With r²SCAN, we obtain for Ni6GaSi (space group P4/mmm) a compression modulus of 220 GPa.
With r²SCAN+D4, we obtain for triclinic HO₃Sb (space group P1̄, triclinic) a compression modulus of 55 GPa.
With r²SCAN, we obtain for hexagonal B₄CdZr₃ (space group P6̄m2, hexagonal) a compression modulus of 155 GPa.
With GGA-PBEsol, we obtain for Ti3AlSnB3 (space group P-6m2) a compression modulus of 149 GPa.